Computed values

Formula; Space group; Functional; Result
Hf₂NbIn; P4/mmm, no. 123; PBEsol; "logarithmic average phonon frequency ω_log 11.2 meV; intrinsic London penetration depth 57 nm; ξ_clean 99 nm; superconducting gap variation over the Fermi surface 42 %; λ⟨ω²⟩ 130 meV²"
SrSn; Cmcm, no. 63; PBEsol; "logarithmic average phonon frequency ω_log 10.1 meV; λ⟨ω²⟩ 36 meV²"
Li₂ZnB₂; R3̄m, no. 166; PBEsol; "logarithmic average phonon frequency ω_log 11.1 meV; intrinsic London penetration depth 49 nm; ξ_clean 47 nm; superconducting gap variation over the Fermi surface 96 %; λ⟨ω²⟩ 1810 meV²"
ScBe; Pm3̄m, no. 221; PBEsol; "logarithmic average phonon frequency ω_log 28.6 meV; intrinsic London penetration depth 53 nm; ξ_clean 153 nm; superconducting gap variation over the Fermi surface 87 %; λ⟨ω²⟩ 618 meV²"
Mo₂C; P3̄1m, no. 162; PBEsol; "logarithmic average phonon frequency ω_log 22.9 meV; intrinsic London penetration depth 58 nm; ξ_clean 27 nm; superconducting gap variation over the Fermi surface 33 %; λ⟨ω²⟩ 968 meV²"
MgSn₃SbTe₃; Pm3̄m, no. 221; PBEsol; "logarithmic average phonon frequency ω_log 9.5 meV; intrinsic London penetration depth 49 nm; ξ_clean 5751 nm; λ⟨ω²⟩ 48 meV²"
CaIrSn2; Cmcm; PBEsol; "logarithmic average phonon frequency ω_log 12.4 meV; λ⟨ω²⟩ 68 meV²"
BaZn2; P6/mmm; PBEsol; "logarithmic average phonon frequency ω_log 6.6 meV; intrinsic London penetration depth 53 nm; ξ_clean 386 nm; superconducting gap variation over the Fermi surface 36 %; λ⟨ω²⟩ 52 meV²"